Task: estimate the DFT-LDA result for orthorhombic TcP$_{3}$(010) in Pnma (7.7-Å-thick slab).
Answer: work function 4.68 eV

Task: estimate the r2SCAN meta-GGA result for sodium incorporated on the gold sublattice in A15 Ta$_{3}$Au (1 in every 8 substituted).
Answer: density of states within about 0.4 eV of the Fermi level 1.028 states/eV per atom

Task: estimate the HSE06 hybrid DFT result for tetragonal RuNbO$_{4}$(110) in I4$_{1}$md (7.2-Å-thick slab) (remark: doubtful).
Answer: calculated band gap 0.97 eV

Q: What does r²SCAN+rVV10 give for tetragonal CoNiCu$_{3}$Al$_{5}$(110) in P4mm (4.1-Å-thick slab) (remark: doubtful)?
A: The spin polarisation near the Fermi level is -2.96 %.

Q: What does HSEsol give for trigonal Fe$_{2}$Ga$_{3}$(0001) in P$\bar{3}$m1 (19.5-Å-thick slab)?
A: The calculated band gap is 0.00 eV.

Task: estimate the PET-OMat-S (machine-learned potential) result for zinc incorporated on the silicon sublattice in ε-FeSi-type NiSi (1 in every 16 substituted).
Answer: substitution energy -0.63 eV

Task: estimate the r2SCAN meta-GGA result for trigonal HfZrN in P3m1.
Answer: lattice constant a 3.257 Å and lattice constant c 5.215 Å

Task: estimate the r2SCAN meta-GGA result for gold incorporated on the zinc sublattice in chalcopyrite ZnSiAs$_{2}$ (1 in every 16 substituted).
Answer: substitution energy 1.55 eV

Task: estimate the r2SCAN meta-GGA result for a neutral vacancy on the carbon sublattice (next to 6 Mo) in trigonal VMo$_{3}$Ga$_{2}$C$_{2}$ in P3m1 (32-atom supercell).
Answer: density of states within about 0.4 eV of the Fermi level 0.527 states/eV per atom

Task: estimate the AM05 result for tin incorporated on the antimony sublattice in monoclinic Ga$_{3}$PAsSb in P2$_{1}$ (1 in every 8 substituted) (remark: doubtful: it includes the strain energy of another functional's geometry).
Answer: substitution energy 0.64 eV

Q: What does r2SCAN meta-GGA give for monoclinic NiPt in C2/m?
A: The lattice constant a is 5.335 Å, the lattice constant b is 5.335 Å and the lattice constant c is 7.852 Å.

Task: estimate the r2SCAN meta-GGA result for lead incorporated on the gallium sublattice in tetragonal ordered Mg$_{7}$In$_{0.5}$Ga$_{0.5}$ in P4/mmm (1 in every 4 substituted).
Answer: lattice constant a 6.303 Å, lattice constant c 8.923 Å, mean distance from the doped site to its 12 nearest neighbours 3.183 Å and change in volume per atom 0.912 %

Q: What does r²SCAN+SOC give for a neutral vacancy on the barium sublattice (next to 9 Ba, 1 In and 3 Mg) in orthorhombic Ba$_{6}$Mg$_{2}$In in Fmmm (27-atom supercell)?
A: The density of states within about 0.4 eV of the Fermi level is 1.042 states/eV per atom.

Q: What does DFT (PBEsol) give for lanthanum incorporated on the calcium sublattice in tetragonal CaRhAl$_{5}$ in P4/mmm (1 in every 4 substituted)?
A: The density of states within about 0.4 eV of the Fermi level is 0.324 states/eV per atom.

Q: What does HSE06 hybrid DFT give for monoclinic Cu$_{8}$In$_{6}$Sn$_{6}$Bi$_{3}$Sb in Pm?
A: The density of states within about 0.4 eV of the Fermi level is 0.317 states/eV per atom.

Q: What does HSE06 hybrid DFT give for lead incorporated on the gallium sublattice (site 2 of 6) in monoclinic Ga$_{6}$AlSb$_{7}$ in Cm (1 in every 18 substituted) (remark: doubtful: it includes the strain energy of another functional's geometry)?
A: The substitution energy is 1.49 eV.

Task: estimate the r2SCAN meta-GGA result for Mn substituting for Ti in Ti2Co3Ni in R-3m (1 in 8) (remark: doubtful: the cells may be in different spin or electronic states, so their differences needn't come from the stated change).
Answer: lattice constant a 4.653 Å, lattice constant c 11.90 Å, mean distance from the doped site to its 16 nearest neighbours 2.790 Å and change in volume per atom 3.757 %

Task: estimate the vdW-DF-cx result for a 2D sheet of hexagonal WTe$_{2}$ in P$\bar{6}$m2 (1L).
Answer: cleavage energy 0.40 J/m²

Task: estimate the r2SCAN meta-GGA result for hexagonal ZrTiGe in P$\bar{6}$2m.
Answer: volume 18.1 Å³ per atom

Task: estimate the DFT-LDA result for a 2D sheet of monoclinic PtTe$_{2}$ in C2/m (1L).
Answer: cleavage energy 0.42 J/m²

Task: estimate the DFT (PBEsol) result for hexagonal Ca$_{3}$AuIn$_{3}$SiGe in P$\bar{6}$.
Answer: density of states within about 0.4 eV of the Fermi level 0.236 states/eV per atom and energy of mixing from Ca3AuIn3Ge2 and Ca3AuIn3Si2 in the P-62m structure 0.212 meV/atom

Task: estimate the PBEsol+DMFT result for the (110) surface of CoPt8 in I4/mmm (11.7 Å film).
Answer: largest lasting moment of a d shell in the paramagnet 1.828 μB and largest instantaneous moment of a d shell 2.022 μB

Task: estimate the r2SCAN meta-GGA result for mercury incorporated on the gold sublattice (site 3 of 4) in tetragonal Au$_{9}$CuIn$_{2}$ in P4/mmm (1 in every 18 substituted).
Answer: lattice constant a 4.206 Å, lattice constant c 12.11 Å, mean distance from the doped site to its 12 nearest neighbours 2.990 Å and change in volume per atom 1.187 %

Task: estimate the DFT (PBEsol) result for hexagonal FeGa$_{2}$Al$_{6}$ in P$\bar{6}$2m.
Answer: lowest optical phonon at the zone centre (negative if imaginary) 93.65 cm⁻¹